Simulation summary

r2SCAN meta-GGA gives a (100)-oriented surface of MoIr<sub>8</sub> (#139) (8.1 Å film) an electronic DOS in a window of about ±0.2 eV centered on the Fermi energy of 0.949 states/eV per atom.
HSE06 hybrid DFT gives an In-for-Ge substitution (In<sub>Ge</sub>) (site 3 of 7) in Sn<sub>7</sub>Ge<sub>7</sub>Si<sub>2</sub> (#156) (1 in 21) (remark: doubtful: it includes the strain energy of another functional's geometry) a substitution energy E<sub>sub</sub> of 0.65 eV.
DFT-LDA predicts that a (10-11)-oriented surface of μ-phase Ta<sub>6</sub>Ni<sub>7</sub> (12.3 Å film) has an electronic DOS in a window of about ±0.2 eV centered on the Fermi energy of 1.050 states/eV per atom.
optB88-vdW gives a Pt-for-Cu substitution (Pt<sub>Cu</sub>) in LaCu<sub>2</sub>Zn<sub>2</sub> (#139) (1 in 10) an electronic DOS in a window of about ±0.4 eV centered on the Fermi energy of 0.607 states/eV per atom.